Simulation summary

* Ru(chd)(CO)2 adsorbed on Ru(0001), chd: 1,3-cyclohexadiene: RPBE//rev-vdW-DF2 (remark: the same calculation in rev-vdW-DF2 missed its lab check) energy of formation from Ru(s), CH₄(g), H₂O(g) and H₂(g) 9.95 eV
* near-interface H interstitial in the m-HfO₂(001)/a-SiO₂ stack, 3.2 Å into the amorphous SiO2 from interface 2, bonded to 1 O at charge +1, bonded to 1 Si at charge -1, Fermi level at the VBM of monoclinic HfO2, against H2 molecules: r2SCAN (remark: one site in one model; not checked against measurements) ΔHf (q = 0) 2.26 eV
* an O vacancy near the interface of amorphous Al2O3 on amorphous In3GaZn2O8, 4.2 Å into the amorphous Al2O3 from interface 2, at a site bonded to 3 Al, Fermi level at the VBM of amorphous In3GaZn2O8, against O2 molecules: r2SCAN (remark: one site in one model; not converged with the cell's size; an unsure charge correction; a lower structure may be missing; not checked against measurements) ΔHf (q = +2) 0.55 eV
* SiH₃SiHSiH₃_ad on the mixed Ni–Si termination of NiSi(111) already covered by Si adatoms at an areal density of 2.6 nm⁻², 1.16 nm² cell: RPBE//rev-vdW-DF2 (remark: the same calculation in rev-vdW-DF2 missed its lab check on clean surfaces) ΔEf [SiH₄(g)/H₂(g) reference] -0.01 eV, change in adsorption energy relative to the clean surface (positive = weaker binding) 0.30 eV
* Mo(C₂H₅)I₃ on the (110) surface of molybdenum: r2SCAN+rVV10//rev-vdW-DF2 (remark: the same calculation in rev-vdW-DF2 missed its lab check; some starts fell apart, so it may be short-lived) energy of formation from Mo(s), CH₄(g), HI(g) and H₂(g) -6.00 eV
* IrCp adsorbed on Ir(111): optB88-vdW//rev-vdW-DF2 (remark: the same calculation in rev-vdW-DF2 missed its lab check) E_f [reference phases: Ir(s), CH₄(g), H₂(g)] 4.88 eV
* adsorbed CH₃C(CH₃)NCH on Si-terminated CoSi₂(111): optB88-vdW//rev-vdW-DF2 (remark: the same calculation in rev-vdW-DF2 missed its lab check) formation energy referenced to gas-phase CH₄, NH₃ and H₂ 3.49 eV
* low-density a-InGaZnO₄ containing one V_O, ρ = 4.75 g cm⁻³, mean over sites, Fermi level at the conduction band minimum, against ½O2: HSE06 (relaxed in HSE06) (remark: a learned potential made the glass; not checked against measurements) charged-state formation energy (q = +2) 4.21 eV, charged-state formation energy (q = 0) 3.25 eV
* Al(Me-amd)I adsorbed on Al/Co-terminated CoAl(110), Me-amd: N,N'-dimethylacetamidinate: optB88-vdW//rev-vdW-DF2 (remark: the same calculation in rev-vdW-DF2 missed its lab check; a bond is so stretched that an adsorbate may be little more than its pieces) E_f [Al(s)/CH₄(g)/NH₃(g)/HI(g)/H₂(g) references] -0.66 eV
* Ti(cyclo[CCHCHCHCH]) adsorbed on Al-terminated Al3Ti(110): r2SCAN+rVV10//rev-vdW-DF2 (remark: the same calculation in rev-vdW-DF2 missed its lab check) E_f [reference phases: Ti(s), CH₄(g), H₂(g)] 5.23 eV
* SiH2I adsorbed on Si-terminated tetragonal MoSi2(112) precovered with 12.1 O per nm², 1.24 nm² cell: r2SCAN+rVV10//rev-vdW-DF2 (remark: the same calculation in rev-vdW-DF2 missed its lab check on clean surfaces; the surface itself rearranges; the layer has a lower arrangement that the search missed; may include a further rebuilding of the surface) formation energy referenced to gas-phase SiH₄, HI and H₂ -1.19 eV, change in adsorption energy relative to the clean surface (positive = weaker binding) 0.63 eV
* MeCp adsorbed on Rh(211): optB88-vdW//rev-vdW-DF2 (remark: the same calculation in rev-vdW-DF2 missed its lab check) ΔEf [CH₄(g)/H₂(g) reference] 3.93 eV
* W((CH3)3CN)2(N(CH3)2) adsorbed on Si-terminated tetragonal WSi2(112): rev-vdW-DF2 (remark: this method missed its lab check) energy of formation from W(s), CH₄(g), NH₃(g) and H₂(g) 5.26 eV
* Ti(CH₃)₂ on Si-terminated C54-TiSi₂(111): rev-vdW-DF2 (remark: this method missed its lab check) E_f [reference phases: Ti(s), CH₄(g), H₂(g)] 0.57 eV
* vacant O site near the boundary between non-crystalline HfO₂ and non-crystalline InGa₃Zn₂O₈, 1.0 Å into the amorphous HfO2 from interface 1, at a site bonded to 3 Hf, Fermi level at the VBM of amorphous InGa3Zn2O8, against O2 molecules: r2SCAN (remark: one site in one model; includes a wider rearrangement of the stack; a lower structure may be missing; not checked against measurements) ΔHf (q = +2) -0.42 eV
* Cp adsorbed on Al-terminated θ-CuAl2(001): RPBE//rev-vdW-DF2 (remark: the same calculation in rev-vdW-DF2 missed its lab check) ΔEf [CH₄(g)/H₂(g) reference] 6.26 eV